DFT results

Formula & Space group & Case & Theory & Result \\
\hline
LaTiC & Pmmn & - & DFT (PBEsol) & DOS within ~0.2 eV of EF 1.035 states/eV per atom; G_Hill 32.12 GPa; VRH Young's modulus 80.21 GPa; orientation-averaged ρλ product 13.81 10⁻¹⁶ Ω m²; Poisson's ratio (Hill) 0.249; isotropic aggregate VP 4.176 km/s \\
PtRh & R-3m & - & PBEsol+SOC & DOS within ~0.2 eV of EF 1.562 states/eV per atom; ⟨vF⟩ 4.069 10⁵ m/s \\
ZrTiAg2In2 & P-4m2 & - & DFT (PBEsol) & cell volume per atom 21 A^3/atom \\
Ba3Ti2S6 & I4/mmm & +0.5% biaxial strain in the (001) plane & DFT (PBEsol) & wavenumber of the lowest-lying optical phonon at the Brillouin zone centre (negative if imaginary) 48.82 cm⁻¹ \\
Rb2LaYO4 & P2/m & - & hybrid DFT (HSE06) & theoretical bandgap energy 4.6 eV \\
MnZnGe & I4/mmm & - & MACE-MPA-0 (machine-learned potential) & cell volume per atom 15 A^3/atom \\
zinc-blende GaAs & F-43m & +1.5% shear strain between [110] and [001] & DFT (r2SCAN) & average nearest-neighbor distance 2.446 angstrom; shortest As nearest-neighbour distance 2.446 angstrom; longest As–X distance (X = first-shell neighbor) 2.463 angstrom \\
Pt2CdGa & P4/mmm & - & mBEEF & theoretical bandgap energy 0.0 eV \\